Simulation summary

formula & symmetry & system & measured & method & calculated minimum direct band gap [eV] \\
\hline
HgTe & P3221 & +2.25% biaxial strain in the (0001) plane, other dimensions held & unstrained HgTe (zincblende, F-43m): band gap 0.0 eV (298 K, zero-gap, direct) & HSE06 & 0.935 \\